{"formula": "PbSiGe2", "sg": "I-42d", "xc": "DFT-PBEsol", "remark": "doubtful: it includes the strain energy of another functional's geometry", "formation energy [eV/atom]": 0.17}
{"formula": "NbTi3N4", "sg": "I4/mmm", "xc": "PET-OMat-S (machine-learned potential)", "formation energy [eV/atom]": -1.56}